When a Zn atom (bonded to 4 O; 3.99 Å from the defect) at interstitial H (charge +1; as a hydroxyl; nearest metals Zn at 2.6 Å, In at 2.6 Å, In at 2.7 Å, Ga at 3.4 Å and Ga at 3.4 Å) in amorphous InGaZnO4 generated with a cooling rate of 270 K/ps is calculated with r2SCAN (remark: not checked against measurements; a learned potential made the glass; without the cell's charged background, about 0.2 eV higher per unit of positive charge; with the core hole its sign may differ), the initial-state Zn 1s binding-energy shift (relative to its element's mean in the defect-free film) is -0.13 eV and the initial-state Zn 1s binding-energy shift (relative to the same atom without the defect) is 0.14 eV. When the reaction O-H* + GaMe3 → O-GaMe2* + CH4 (GaMe3 = trimethylgallium) on a-SiO2 slab with 4.1 surface OH per nm² (A = 1.45 nm², P = 10 Pa) is calculated with transition-state theory on ωB97M-V//r2SCAN+rVV10 (remark: r2SCAN+rVV10 missed its lab check on sticking probabilities; one patch of a glass that a learned potential made; the slab has a lower form), the log10 of the net rate per site in s⁻¹, ignoring competing reactions (150 °C) is 1.7, the log10 of the net rate per site in s⁻¹, ignoring competing reactions (250 °C) is 1.2, the log10 of the net rate per site in s⁻¹, ignoring competing reactions (350 °C) is 0.8 and the log10 of the net rate per site in s⁻¹, ignoring competing reactions (450 °C) is 0.6.